formula; symmetry; case; theory; result
PdNiGeSi; Pm, No. 6; +1.6% uniaxial strain along [100]; MACE-MPA-0 (machine-learned potential); "strain energy per atom 1.144 meV atom⁻¹; uniaxial normal stress (compression negative) 1.604 GPa"
ordered SnS0.5Se1.5; P-3m1, No. 164; +1% uniaxial strain along [1-100]; MACE-MPA-0+D3(BJ) (machine-learned potential); "strain energy per atom 0.646 meV atom⁻¹; uniaxial normal stress (compression negative) 0.821 GPa"
CoZnO3; R-3, No. 148; +1% uniaxial strain along [0001], other dimensions held; MACE-MPA-0 (machine-learned potential); "strain energy per atom 0.654 meV atom⁻¹; uniaxial normal stress (compression negative) 2.132 GPa"
ordered In0.2Ga0.4Al0.4As; Cm, No. 8; +2% biaxial strain in the (001) plane; PET-OMAD-S (machine-learned potential); "strain energy per atom 6.227 meV atom⁻¹; average in-plane stress (tensile positive) 2.056 GPa"